Simulation summary

According to r2SCAN+D3(BJ), NO2 (space group Im-3) (2 GPa) has a lowest optical phonon at the zone centre (negative if imaginary) of 81.88 cm⁻¹.

According to r2SCAN meta-GGA, HfTiGe2O8 (space group I-4) (at 4 GPa) has a lowest optical phonon at the zone centre (negative if imaginary) of 153.1 cm⁻¹, a mean electronic relative permittivity of 5.137, a long-wavelength refractive index (mean over directions) of 2.267 and a birefringence (extraordinary less ordinary index) of -0.085.

At the DFT (PBEsol) level, Ag2Te (space group Cmcm) shows a lowest optical phonon at the zone centre (negative if imaginary) of 17.54 cm⁻¹.

At the GFN1-xTB (tight binding) level, ordered PbSe0.5Te0.5 (space group Pmm2) (+1.6% [010] uniaxial strain) shows a lowest optical phonon at the zone centre (negative if imaginary) of -63.81 cm⁻¹.

According to MACE-MPA-0 (machine-learned potential), Sc2O (space group P4/nmm) has a lowest optical phonon at the zone centre (negative if imaginary) of 128.3 cm⁻¹.

At the PET-OMat-S (machine-learned potential) level, CoPd7 (space group Fm-3m) shows a lowest optical phonon at the zone centre (negative if imaginary) of 65.76 cm⁻¹.

According to r2SCAN meta-GGA, B3N2P (space group Imm2) (+1.2% biaxial strain parallel to (100)) has a lowest optical phonon at the zone centre (negative if imaginary) of 386.4 cm⁻¹.

At the PET-MAD-S 1.6 (machine-learned potential) level, Ga2AlBSb4 (space group R3m) shows a lowest optical phonon at the zone centre (negative if imaginary) of 42.99 cm⁻¹.

According to r2SCAN meta-GGA, La3YO6 (space group P3m1) has a lowest optical phonon at the zone centre (negative if imaginary) of 65.19 cm⁻¹.

According to DFT (PBEsol), KAlSbH (space group R3m) has a lowest optical phonon at the zone centre (negative if imaginary) of 85.09 cm⁻¹, a mean electronic relative permittivity of 7.051 and a long-wavelength refractive index (mean over directions) of 2.655.

At the DFT (PBEsol) level, hexagonal Na3Sb (2 GPa) shows a lowest optical phonon at the zone centre (negative if imaginary) of 41.49 cm⁻¹.

According to rVV10, PbBi2O4 (space group R-3m) has a lowest optical phonon at the zone centre (negative if imaginary) of 35.56 cm⁻¹.